| Formula | Case | Method | Remark | Result |
|---|---|---|---|---|
| monoclinic HfO2(-111) hydroxylated to 2.3 OH/nm² at terminal sites and 2.3 OH/nm² at bridging sites | reaction SiMe3(NMe2) → SiMe3* + NMe2* (with further changes of bonds; SiMe3(NMe2) = (dimethylamino)trimethylsilane), surface cell area 1.31 nm² | r²SCAN+rVV10 | - | Si-O distance at the transition state (a bond that the reaction forms) 2.01 Å; N-Hf distance at the transition state (a bond that the reaction forms) 2.51 Å; Si-N distance at the transition state (a bond that the reaction breaks) 2.03 Å; lower bound on the transition state's imaginary frequency 46 cm-1 |
| dimerized Si0.5Ge0.5(100)-(2×1) with all dimer atoms singly capped by hydrogen | etch step (*Ge)2(*GeH)Si(OH) + H2O(g) + H2O(g) → (*Ge)(*GeH)Si(OH)2 + *GeH + H2O(g) (H2O breaking the Si-Ge back bond, with a second H2O as the proton's relay), cleavage of the 2.39 Å bond of the Si initially coordinated by O at 1.66 Å and Ge at 2.39, 2.39 and 2.46 Å, cell area 1.22 nm² | r²SCAN+rVV10 | one random arrangement of the alloy | Si-O distance at the transition state (a bond that the reaction forms) 1.70 Å; O-H distance at the transition state (a bond that the reaction forms) 1.02 Å; Ge-H distance at the transition state (a bond that the reaction forms) 1.83 Å; O-H distance at the transition state (a bond that the reaction breaks, shorter of two) 1.20 Å; O-H distance at the transition state (a bond that the reaction breaks, longer of two) 1.52 Å; Si-Ge distance at the transition state (a bond that the reaction breaks) 3.50 Å |
| amorphous Al2O3 with 7.2 OH per 100 Å² of surface | reaction SiMe2(tBu)(NMe2) → SiMe2(tBu)* + NMe2* (SiMe2(tBu)(NMe2) = (tert-butyl)(dimethylamino)dimethylsilane), surface cell area 1.11 nm² | r²SCAN+rVV10 | one patch of a glass that a learned potential made; other bonds change too; the slab has a lower form | Si-O distance at the transition state (a bond that the reaction forms) 2.01 Å; N-Al distance at the transition state (a bond that the reaction forms) 1.98 Å; Si-N distance at the transition state (a bond that the reaction breaks) 2.52 Å; lower bound on the transition state's imaginary frequency 125 cm-1 |
| Si(110):H (1 H per top Si) | etch step (*Si)(*SiH)2SiH + H2O(g) → (*Si)(*SiH)2Si(OH) + H2(g) (H2O replacing H), cell area 1.25 nm² | r²SCAN+rVV10 | - | Si-O distance at the transition state (a bond that the reaction forms) 1.86 Å; H-H distance at the transition state (a bond that the reaction forms) 1.16 Å; O-H distance at the transition state (a bond that the reaction breaks) 1.12 Å; Si-H distance at the transition state (a bond that the reaction breaks) 1.76 Å; lower bound on the transition state's imaginary frequency 1163 cm-1 |